[HSE] monoclinic YSb₃Se₆ (P2₁/m, No. 11): calculated minimum direct band gap = 1.22 eV
[HSE] orthorhombic AlK₃Sb₂ (Ibam, No. 72): calculated minimum direct band gap = 1.52 eV